Calculated properties

r2SCAN+U+rVV10 predicts that C12H18Dy2N2NiO20 (P-1) has an average Bader volume per N atom of 10.3 Å^3, an average Bader volume per H atom of 4.0 Å^3, an average Bader volume per Dy atom of 13.0 Å^3, an average Bader volume per Ni atom of 9.0 Å^3, an average Bader volume per C atom of 6.0 Å^3 and an average Bader volume per O atom of 16.4 Å^3.
DFT-HSE06 predicts that trigonal LiNbSeS (P3̄m1) has a calculated direct band gap of 1.80 eV and a calculated band gap including spin-orbit coupling of 1.02 eV.
r2SCAN+rVV10 gives AgNb2Te4 (Pm) an interband ε2 at 3 eV of 12 and an interband ε2 at 5 eV of 11.
DFT-r2SCAN gives monoclinic Hf₃Ti₂Al₄ (C2/m) a reflectivity (450 nm) of 52 %, a reflectivity (550 nm) of 50 %, a reflectivity (633 nm) of 52 % and a reflectivity (650 nm) of 52 %.